| formula | symmetry | functional | result |
|---|---|---|---|
| TiSn3O5 | P2/c, No. 13 | r2SCAN+rVV10 | volume 15.1 Å3/atom |
| Y2Fe3Ir | R-3m, No. 166 | r²SCAN | crystal density 8.68 g/cm³; E_compound − E_competing phases 49 meV atom⁻¹; cohesive energy 5.23 eV per atom; DOS at the Fermi level 0.40 per eV per atom |